formula & space group & functional & calculated lowest direct bandgap [eV] \\
\hline
triclinic C$_4$H$_{20}$Cl$_6$Ir$_2$O$_6$ & #2 & LDA & 1.958 \\